RbNaLiBi (R3m, rhombohedral) by HSE06 => computed minimum vertical gap between the valence and conduction bands 0.27 eV, computed band gap including spin-orbit coupling 0.00 eV
Mg4Ir3Cu (I4/mmm, tetragonal) by r2SCAN => C11 244 GPa, C12 48.5 GPa, C13 112 GPa, C33 181 GPa, C44 93.5 GPa, C66 28.0 GPa
C6H7Br2NO (P21/c) by r2SCAN+rVV10 => N quadrupolar coupling magnitude 3.65 MHz, position of the highest-frequency peak in the nitrogen NQR spectrum 2.86 MHz
TiOBr (Pmmn, orthorhombic) by r2SCAN+U+rVV10 => hole DOS mass mdh 5.8 m_e, hole effective density of states (Nv) at room temperature 3.5e+20 cm⁻³, energy separation to the next valence band of the same spin 0.02 eV
Sc5Si2Te (I4/mcm, tetragonal) by r2SCAN => tellurium 5p occupation number per atom 4.5, occupied Te 5p band centre relative to EF -4.86 eV
In8Ga3Bi2 (C2/m, monoclinic) by r2SCAN => absorption cross section per unit volume of a small sphere in water from 400 to 700 nm 6.1 μm²/μm³, absorption cross section per unit volume of a small sphere in water from 700 to 1350 nm 1.6 μm²/μm³
LaRhIrGa2 (I-4m2, tetragonal) by r2SCAN => ⟨q_Bader⟩(La) 1.62 e, ⟨q_Bader⟩(Rh) -0.73 e, ⟨q_Bader⟩(Ir) -1.17 e, ⟨q_Bader⟩(Ga) 0.14 e
NiNb3S6 (P6322, hexagonal) by r2SCAN => absorption cross section per unit volume of a small sphere in water from 400 to 700 nm 6.6 μm²/μm³, absorption cross section per unit volume of a small sphere in water from 700 to 1350 nm 6.2 μm²/μm³